First-principles data

| Formula | Symmetry | System | Method | Density of states within about 0.2 eV of the Fermi energy [states/eV per atom] | Strain-induced change in total energy [meV per atom] | σ (uniaxial, tension positive) [GPa] |
|---|---|---|---|---|---|---|
| Ni3 P2 | #115 | +1% axial strain in the [100] direction | DFT-PBEsol | 0.726 | 0.305 | 0.638 |